We ran r²SCAN on Ni_W in WSi2 [I4/mmm, no. 139] and found that its q_Bader(Ni) is -0.12 e, its μ(Ni) is 0.0 μB, its defect relaxation volume is -2.0 Å^3, its shortest nickel-silicon distance is 2.52 angstrom and its shortest nickel-tungsten distance is 3.16 angstrom.
We ran r²SCAN on r²SCAN+rVV10 geometries on a surface Ni atom (bonded to 6 Al and 4 Ni, and to F of the adsorbate; 0.2 Å below the adsorbate-free surface's top heavy atom; one of 2 alike) beside reacted SF4 (split into S (on Al and Ni), 2 × F (on Al and Ni) and 2 × F (on Al)) on bare NiAl(110) (coverage 1.08 per nm²) (remark: other products may be lower) and found that its initial-state Bader charge of Ni (no core hole) is -1.31 e, its final-state Bader charge of Ni, including the core-hole charge is -0.60 e and its range of initial-state Ni 2p3/2 core-level shifts among like atoms (max − min) is 0.14 eV.